[r2SCAN] BeZn3S2Se2 (R3m): calculated minimum vertical band gap = 2.378 eV